Simulation summary

[r2SCAN] Cu3Be (110) surface (No. 123): WF = 4.76 eV
[r2SCAN] Ca2Pd3Cu (01-15) surface (No. 166): WF = 3.37 eV
[r2SCAN] Fe3Co (P4/mmm), (211) surface: WF = 4.13 eV
[r2SCAN] ZrTa2C3 (10-12) surface (No. 164): WF = 3.36 eV
[r2SCAN] Ta2V2C3 (001) surface (No. 12): WF = 3.77 eV
[r2SCAN+rVV10] ThSiTe (I4/mmm), (001) surface: WF = 5.09 eV
[r2SCAN] NbMoO4 (010) surface (No. 65): WF = 4.48 eV
[r2SCAN] MgPt (100) surface (No. 198): WF = 4.13 eV
[r2SCAN] TaCu3 (111) surface (No. 225): WF = 4.91 eV
[r2SCAN] NaIn8 (301) surface (No. 139): WF = 3.68 eV
[r2SCAN] Mn2CoPb (110) surface (No. 44): WF = 4.03 eV
[r2SCAN] Sc2Fe3Al (21-30) surface (No. 194): WF = 3.65 eV
[r2SCAN] Tc3Co (0001) surface (No. 194): WF = 4.96 eV
[r2SCAN] Ti2Si (001) surface (No. 140): WF = 4.42 eV
[r2SCAN] TaGe (210) surface (No. 198): WF = 4.57 eV
[r2SCAN] MgPd4H4 (I4/m), (301) surface: WF = 4.63 eV
[r2SCAN] Sc3GeSe2 (Immm), (010) surface: WF = 3.32 eV
[r2SCAN] Co3Ga2Ge2 (010) surface (No. 71): WF = 4.70 eV
[r2SCAN] fluorite PaO2 (111) surface: WF = 2.49 eV
[r2SCAN] FeCo4Ni4 (211) surface (No. 139): WF = 4.47 eV
[r2SCAN] Sc2NbNi9 (10-11) surface (No. 194), no spin: WF = 4.07 eV
[r2SCAN] ScCu2 (211) surface (No. 139): WF = 3.44 eV
[r2SCAN] Nb2B3 (010) surface (No. 63): WF = 4.02 eV
[PBEsol] C14 TiZn2 (11-20) surface (No. 194): WF = 4.53 eV